DFT results

crystal; symmetry; case; lab value; functional; elastic Debye temperature [K]
Ba₂AgLiTe₂F₂; P-4m2; -; -; PBEsol; 224.6
SrPb2Te3; Immm; on the lattice of SrSn2Te3; -; r²SCAN; 189.9
La₂AgAuIn₄; Amm2; -; -; PBEsol; 222.6
SrCa₃Rh₂Ag₂N₂; Fmmm; -; -; PBEsol; 333.3
Cu₅RuAl₆; Cmmm; -; -; HSE06; 445.4
Co3NP; Cmcm; -; -; PBEsol; 581.2
CsAuHgSe₂; Cmme; at the lattice parameters of CsAuHgS₂; -; PBEsol; 113.8
In2AlPAs2; Imm2; -; -; PET-OMat-S (machine-learned potential); 287.0
AuScO₂; R-3m; at the lattice parameters of AgScO₂; -; PBEsol+U; 334.6
MnRu4Sn3; I4/mmm; -; -; MACE-MPA-0 (machine-learned potential); 365.7
IrPtSi₂; Pmc2₁; -; -; PBEsol; 387.5
Ga₇As₄Sb₃; R3; -; -; PBEsol; 293.8
HfMo₅; Cmmm; at the lattice parameters of TiMo₅; -; r²SCAN; 425.5
Mg₂Ni; I4/mcm; -; Mg2Ni (P6222): Debye temperature = 420 K (Ni-site Debye temperature only, from gamma-ray scattering, nuclear resonant photon scattering); PET-OMat-S (machine-learned potential); 370.6
YZn₄Ga; Cmmm; -; -; PBEsol; 345.9
MgScHf; I4mm; -; -; r²SCAN; 314.9
Ta₃Nb₃Pt₂; Pmm2; -; -; r²SCAN; 336.3
KLi₂LaBi₂; P-3m1; -; -; r²SCAN; 201.8
Mg₃SSe₂; P3m1; -; -; PBEsol; 263.6
CoRhAs₂; P-3m1; -; -; PET-OMat-S (machine-learned potential); 329.5
Fe2Al3; I4/mmm; -; -; PBEsol; 642.3
AlMo; C2/m; -; -; PBEsol; 451.1
MnPtCoAl; F-43m; -; -; PBEsol; 395.6
InGa₄AsPSb₃; P1; -; -; MACE-MPA-0 (machine-learned potential); 244.1